According to r2SCAN, the 193Ir Mössbauer spectrum of CaIrZn2 (Cmcm) has a QS(Ir) of 0.52 mm/s, a principal EFG component Vzz at the Ir site of 3.07 ×10²¹ V/m² and an EFG asymmetry (Ir) of 0.80.

At the r2SCAN with HSE06 band edges level, HfGe on AlGaAs2(001) (remark: this method failed its lab check) shows a Schottky barrier to the conduction band of 0.71 eV and a Schottky barrier to the valence band of 1.03 eV.

According to r2SCAN+U, MgNiO₈W₂ (P1, no. 1) has a S_vib at 50 K of 12 J/(mol K).

At the r2SCAN with HSE06 band edges level, Ba₆Nb₄O₁₈Sn (R-3m, no. 166) shows an n-type doping limit below the CBM of 1.20 eV.